MACE-MPA-0 (machine-learned potential) run on Pt₅NiCu₄ (No. 123) finished: C44 = 94.65 GPa, Poisson's ratio from the Hill-averaged bulk and shear moduli = 0.334, isotropic aggregate V_P = 4.157 km s⁻¹, speed of sound (shear waves, polycrystal) = 2.077 km s⁻¹, Debye temperature from elastic constants = 289.6 K
DFT-PBEsol run on monoclinic HfO2 (P21/c), Y substituting for Hf, 12.5% Y (remark: doubtful) finished: net spin magnetisation per cell = 0.186 μ_B, largest local spin magnetic moment μ_spin = 0.024 μ_B
BEEF-vdW run on TiFeSi (No. 62), neutral vacant Si site (Va_Si), 24-atom simulation cell finished: electronic DOS in a window of about ±0.4 eV centered on the Fermi energy = 0.799 states/eV per atom
DFT (LDA) run on ZrTiN₂ (No. 141) finished: electronic DOS in a window of about ±0.2 eV centered on the Fermi energy = 0.412 states/eV per atom